Calculated properties

monoclinic Cu₂Na₂S₄Zr(010) surface in C2/m, 7.4 Å film | HSE12s | electron affinity 3.17 eV
LaAuSi in P-6m2, Y substituting for La, 1 in 8 | vdW-DF-cx | density of electronic states g(E) within roughly 0.4 eV on either side of the Fermi level 0.671 states/eV per atom
tetragonal Ag₉Al₂Sn in P4/mmm, substitutional iron impurity at the aluminum site (Fe_{Al}), 1 in 4 | DFT (PBEsol) | lattice parameter a 4.098 Å | c 11.99 Å | mean dopant-site bond length (CN = 12) 2.838 Å | ΔV_atom/V_atom -0.614 %
Al2AsSb in P3m1, (11-20) surface, 8.3 Å film | HSE06 hybrid DFT | calculated lowest direct band-gap energy E_dir 1.902 eV
monoclinic AlGa₃InP₅ in Cm | r2SCAN meta-GGA | atomic volume 21.3 Å3/atom
monoclinic CaCl₆CsMn in C2, substitutional oxygen impurity at the chlorine site (O_{Cl}) (site 1 of 3), 1 in 18 | DFT (PBEsol) | net spin magnetic moment per cell 11 Bohr magnetons | maximum local spin moment 3.565 Bohr magnetons
rhombohedral CdMgTe₄Zn₂ in R3m, substitutional bismuth impurity at the tellurium site (Bi_{Te}) (next to 1 Cd and 3 Zn), 1 in 16 | r2SCAN meta-GGA | lattice parameter a 4.448 Å | c 44.32 Å | mean dopant-site bond length (CN = 4) 2.757 Å | ΔV_atom/V_atom 0.434 %
tetragonal Ca₃Cu₂ in P4/mbm | r2SCAN meta-GGA | lattice parameter a 7.744 Å | c 4.363 Å
LaPt2Ni3 in P6/mmm | HSE06 hybrid DFT (remark: doubtful: the run may have ended in a false, metastable or unconverged electronic or spin state) | net magnetization 0.40 μB/atom
rhombohedral Mo₄VW₈(0001) surface in R3̄m, 11.7 Å film | HSE06 hybrid DFT | density of electronic states g(E) within roughly 0.2 eV on either side of the Fermi level 0.515 states/eV per atom
Hf3ZrFe4 in P4/mmm, Co substituting for Fe (next to 4 Hf and 4 Zr), 1 in 16 | DFT (PBEsol) | substitutional energy -0.05 eV
tetragonal NiY₂Zn₇ in P4̄m2, neutral antisite nickel on the zinc sublattice (Ni_{Zn}) (site 1 of 5), 30-atom cell, from the pure elements | r2SCAN meta-GGA | E_form 0.15 eV
hexagonal CuIn₃Ir₂Mg₃ in P6̄2m | PET-MAD-S 1.6 (machine-learned potential) | E_f -0.26 eV per atom
hexagonal Ru₃₅Zr in P6̄m2 | rev-vdW-DF2 | density of electronic states g(E) within roughly 0.4 eV on either side of the Fermi level 0.841 states/eV per atom
elpasolite Cs2NaLaCl6 in Fm-3m, Te substituting for Cl, 1 in 18 | r2SCAN meta-GGA | lattice parameter a 11.09 Å | mean dopant-site bond length (CN = 2) 3.107 Å | ΔV_atom/V_atom 2.921 %
cubic NbW₄Zr in F4̄3m, substitutional hafnium impurity at the tungsten site (Hf_{W}), 1 in 16 | OFR2 (remark: doubtful: it includes the strain energy of another functional's geometry) | substitutional energy 0.26 eV